Calculated properties

V_O–N complex near the a-Al₂O₃/a-InGa₃Zn₂O₈ interface, 4.9 Å deep in a-InGa₃Zn₂O₈, measured from interface 1 by HSE06 (remark: one site in one model; shallow levels aren't counted; the defect moves or rebonds away from this site; a nearby site is lower; a lower state of another sort isn't counted; includes a wider rearrangement of the stack; a more oxidized form may be more stable; its depth differs with its charge) → q(EF = E_VBM), a-InGa₃Zn₂O₈ 5 e
non-crystalline In–Ga–Zn oxide with [In]:[Ga]:[Zn] = 1:1:4, O atom (bonded to 1 In and 3 Zn; 3.07 Å from the defect) at an O vacancy with one H 3.0 Å away (charge -1; as H on metal; the missing O was bonded to 1 In and 2 Zn; the metals nearest to the vacant site are In at 1.5 Å, Zn at 1.7 Å, Zn at 2.6 Å, Ga at 3.1 Å and Zn at 3.1 Å) by LAK on r2SCAN geometries (remark: such values missed their lab check; a learned potential made the glass; metals trap two of the electrons, and in HSE06 such forms are almost never as stable as charge +1) → ¹⁷O C_Q 3.30 MHz